Q: What does HSE06 give for IrCu8 in I4/mmm (-0.75% uniaxial strain along [110])?
A: The density of states within about 0.2 eV of the Fermi energy is 0.283 states/eV per atom, the elastic strain energy is 0.139 meV per atom and the stress along the uniaxial loading direction (positive for tension) is -0.496 GPa.

Task: estimate the rev-vdW-DF2 result for Ti2SnS2Se4 in P3m1, No. 156.
Answer: density of states within about 0.2 eV of the Fermi energy 0.186 states/eV per atom

Task: estimate the r2SCAN+SOC result for Nb8Ag in I4/mmm, No. 139 (+1% biaxial strain in the (001) plane, other dimensions held).
Answer: density of states within about 0.2 eV of the Fermi energy 0.954 states/eV per atom

Task: estimate the LDA result for MgYPdCu in F-43m, No. 216.
Answer: density of states within about 0.2 eV of the Fermi energy 0.582 states/eV per atom, average band velocity magnitude at E_F 6.106 10⁵ m/s, arithmetic mean of the Voigt and Reuss shear moduli 23.92 GPa, isotropic Young's modulus in the Voigt–Reuss–Hill (VRH) scheme 66.35 GPa, elastic tensor component C11 131.7 GPa and elastic tensor component C12 80.75 GPa